DFT results

## In3Al2P2As3 (Cm), neutral As vacancy (site 2 of 3), 30-atom cell, from the pure elements
PET-OMat-S (machine-learned potential) results
energy of formation: 3.43 eV

## GeBiSb3Te7 (P3m1, no. 156), neutral Te vacancy (site 5 of 7), vs. pure elements, 36 atoms/cell
rVV10 results
remark: doubtful
energy of formation: 1.73 eV

## RhCuAl4 (I422, no. 97), neutral Al-on-Cu antisite defect, vs. pure elements, 24 atoms/cell
PET-OMat-S (machine-learned potential) results
energy of formation: 0.53 eV

## ordered Ga0.5Al1.5O3 (R3, no. 146), neutral Ga vacancy, vs. pure elements, 40 atoms/cell
r2SCAN results
remark: doubtful: it includes the strain energy of another functional's geometry
energy of formation: 9.34 eV

## GeSe2 (I-42d, no. 122), neutral O interstitial, 24-atom simulation cell, Ge-rich chemical potentials
MACE-MPA-0 (machine-learned potential) results
energy of formation: -0.91 eV

## Ca4Al6O13 (I-43m, no. 217), neutral Ca vacancy, vs. pure elements, 46 atoms/cell
MACE-MPA-0 (machine-learned potential) results
energy of formation: 7.29 eV

## GaN (P63mc, no. 186), neutral Ga vacancy, biaxially strained by +4.5% in the (0001) plane, supercell of 36 atoms, nitrogen-rich
PET-OMat-S (machine-learned potential) results
energy of formation: 5.89 eV

## Na3BiSe4 (I-43m, no. 217), neutral Bi vacancy, vs. pure elements, 32 atoms/cell
LDA results
energy of formation: 0.38 eV

## Zr4Co7Si6 (Im-3m, no. 229), neutral Zr vacancy, vs. pure elements, 34 atoms/cell
LDA results
remark: doubtful: it includes the strain energy of another functional's geometry
energy of formation: 4.50 eV

## Al2CS (R3m), neutral Al vacancy (4-fold site), under -2% of biaxial strain in the (0001) plane (on the ordered crystal's own axes), 28-atom cell, from the pure elements
PET-OMat-S+D3(BJ) (machine-learned potential) results
energy of formation: 3.98 eV

## Y2ScAlO6 (P-6m2, no. 187), neutral Li interstitial, vs. pure elements, 30 atoms/cell
LDA results
remark: doubtful: it includes the strain energy of another functional's geometry
energy of formation: 0.97 eV

## stumpflite (PtSb), neutral Pt vacancy, 32-atom simulation cell, Sb-rich chemical potentials
PBE results
energy of formation: -0.16 eV

## Ti2MoAl (Fm-3m), neutral Mo-on-Ti antisite, 32-atom cell, from the pure elements
PET-OMAD-S (machine-learned potential) results
energy of formation: 0.45 eV

## HfZrCN (P4/mmm, no. 123), neutral B interstitial, vs. pure elements, 32 atoms/cell
PBEsol results
energy of formation: 4.20 eV

## PtCu3Al6 (P3m1, no. 156), neutral Cu vacancy (site 2 of 3), vs. pure elements, 30 atoms/cell
rev-vdW-DF2 results
remark: doubtful: it includes the strain energy of another functional's geometry
energy of formation: 0.24 eV

## ordered Ga1.5Al0.5O3 (Cm, no. 8), neutral O vacancy (site 3 of 6), vs. pure elements, 40 atoms/cell
SevenNet-l3i5 (machine-learned potential) results
energy of formation: 5.15 eV